First-principles data

1. B (interstitial) at the C54-TiSi2 (011) twin GB, solute loading 0.88 atoms nm⁻², a the shortest axis, c the longest: r²SCAN minimum B–Si separation 2.01 Å, minimum B–Ti separation 2.48 Å, Bader charge on the boron solute -2.29 e, additional expansion perpendicular to the boundary plane vs. the clean boundary 0.03 Å
2. NiSi [Pnma], B(i) migration, B at the maximum of the energy profile for [100] diffusion, with 3 Si and 3 Ni as neighbors: r²SCAN d_min(B-Si) 1.90 Å, d_min(B-Ni) 1.90 Å, distance between the B atom and the closest Si site of the perfect lattice 1.42 Å, B jump distance 2.14 Å
3. WSi2 [I4/mmm], boron in an interstitial position, energetically preferred site, B with 4 Si and 4 W neighbors: r²SCAN d_min(B-Si) 1.99 Å, d_min(B-W) 2.48 Å, distance between the B atom and the closest Si site of the perfect lattice 1.74 Å
4. RuSi [Pm-3m], B(i) migration, highest saddle point along the three-dimensional migration path, B adjacent to 3 Si and 2 Ru: r²SCAN d_min(B-Si) 1.86 Å, d_min(B-Ru) 1.94 Å, distance between the B atom and the closest Si site of the perfect lattice 1.43 Å, B jump distance 2.06 Å